First-principles data

With r²SCAN, we obtain for an iron-on-molybdenum substitution (next to 6 Mo, 4 Nb and 4 Ti) in monoclinic Ti₂NbMo₃ (space group No. 5) (1 out of 12) a near-Fermi-level density of states (DOS, window half-width ≈ 0.4 eV) of 0.875 states/eV per atom.